Task: estimate the r2SCAN meta-GGA result for Cs2TlCuF6 [Cmmm, No. 65].
Answer: net magnetic moment 0.00 μB/atom